Calculated properties

PBEsol ΔSCF on r2SCAN+rVV10 geometries predicts that a surface In atom (bonded to 6 O; 1.0 Å below the adsorbate-free surface's top heavy atom) beside reacted WF6 (split into F5W (on In and O) and F (on In)) on bare bixbyite In2O3(111) (coverage 0.56 per nm²) (remark: its lab check passed, but had no case like this; its calibration, in a metal, may not carry over; other products may be lower) has a core-level In 3d5/2 binding energy (from the vacuum level of the adsorbate-free surface, calibrated to one measured line) of 449.38 eV.
r2SCAN ΔSCF on r2SCAN+rVV10 geometries predicts that a surface In atom (bonded to 3 As, and to Cl of the adsorbate; 0.3 Å below the adsorbate-free surface's top heavy atom) beside reacted Cl2 (split into Cl (on In) and Cl (on As)) on clean In<sub>0.5</sub>Ga<sub>0.5</sub>As(110) slab (adsorption density 0.69 nm⁻²) (remark: its lab check passed, but had no case like this; the alloy is an ordered stand-in; its calibration, in a metal, may not carry over; other products may be lower) has a core-level In 3d5/2 binding energy (from the vacuum level of the adsorbate-free surface, calibrated to one measured line) of 449.14 eV.